DFT results

cubic NaSn$_3$ (Pm$\bar{3}$m, no. 221), +1.2% uniaxial strain along [001]; LDA; N(E) within ~0.2 eV of E$_F$: 0.410 states/eV per atom; E$_{strain}$: 0.449 meV/atom; uniaxial stress (tension positive): 0.362 GPa